DFT (r2SCAN) gives kyanite (Al₂SiO₅) (P1̄, No. 2) (+1.5% uniaxial strain along [001]) a longest distance from Si to its first shell of neighbours of 1.651 Å and a mean transverse strain of -0.342 %.
DFT (PBEsol) predicts that RuMo₃Si₈ (Cmmm, No. 65) (+2% uniaxial strain along [010]) has a longest distance from Si to its first shell of neighbours of 2.610 Å and a mean transverse strain of -0.529 %.